Computed values

Q: What does r2SCAN on r2SCAN+rVV10 geometries give for 2H-MoTe2 (P63/mmc) with V on 12.5% of the Mo sites (1.6×10²¹ cm⁻³) (bulk layered crystal, periodic array of neutral dopants, at the undoped r2SCAN+rVV10 lattice, no spin-orbit coupling) (remark: not checked against measurements)?
A: The majority-spin V d level centre in the valence band, measured from the valence-band maximum is -0.65 eV, the bottom of the majority-spin V d level in the valence band (above the valence band edge) is -1.17 eV, the top of the V d level in the VB, majority spin, relative to the VBM is -0.21 eV, the electron occupancy of the resonant majority-spin V d level in the valence band is 100 % and the share on V of the majority-spin V d level in the valence band is 32 %.